r2SCAN+rVV10 gives the R-3m RbNdS2 (10-11)/Fd-3m Si (100) interface, coincidence cell 2 a work of separation of 1.09 J/m², a shortest distance across of 2.15 Å and an interface dipole of -1.96 eV. r2SCAN+rVV10 gives the Pnma ScAlO3 (110)/Imm2 SrSi6N8 (100) interface a work of separation of 3.22 J/m², a shortest distance across of 1.66 Å and an interface dipole of -0.478 eV. r2SCAN+rVV10 gives TiN (001) on a N-terminated ε-Fe2N-structured Ta2N (11−21) substrate a work of separation of 1.80 J/m², a work of adhesion (at most twice the metal's surface energy) of 1.80 J/m², a contact angle of 89.3 degrees and a spacing of 1.76 Å. HSE06 + spin-orbit coupling gives the junction between ZnSe and Zn0.6875Cd0.3125S0.4375Se0.5625 grown on GaAs(001) an electron barrier from the first layer into the second of -0.293 eV, a hole barrier from the first layer into the second of 0.194 eV, a theoretical first layer's gap of 2.32 eV and a theoretical second layer's gap of 2.22 eV. r²SCAN gives Dy on BeTe (001) an interface energy of -1.38 J/m². r2SCAN+rVV10 predicts that the I-42d MgGeP2 (110)/F-43m AlP (110) interface has a work of separation of 2.01 J/m², a shortest distance across of 2.33 Å and an interface dipole of -0.323 eV. r2SCAN+rVV10 with HSE06 band edges gives the R-3m RbNdS2 (10-11)/Pnma Sb2Se3 (101) heterointerface (remark: 4f levels left out) a valence offset (film less substrate) of -0.739 eV and a conduction offset (film less substrate) of 0.995 eV. HSE06 + spin-orbit coupling predicts that the junction between InxAl1−xN (x = 0.1875) and GaN grown on ZnO(0001) has an electron barrier from the first layer into the second of -0.398 eV, a theoretical first layer's gap of 3.67 eV and a theoretical second layer's gap of 3.04 eV. r2SCAN+rVV10 predicts that the Pmc21 InGaN2 (010) [wurtzite (10-10)]/Ia-3 Ho2O3 (100) interface has a work of separation of 1.28 J/m², a shortest distance across of 2.09 Å and an interface dipole of -0.922 eV. r2SCAN+rVV10 gives the P63/mmc MoTe2 (0001)/F-43m BN (110) interface a work of separation of 0.314 J/m², a shortest distance across of 3.54 Å and an interface dipole of 0.0274 eV. r2SCAN+rVV10 gives the Pn-3m SiC2N4 (100)/I-42d CuGaSe2 (110) interface, coincidence cell 2 a work of separation of 0.513 J/m², a shortest distance across of 1.88 Å and an interface dipole of -0.120 eV. r2SCAN+rVV10 gives the P-421m BaS3 (001)/P4/nmm Ba2OTe (001) interface a work of separation of 0.304 J/m², a shortest distance across of 3.31 Å and an interface dipole of 0.502 eV.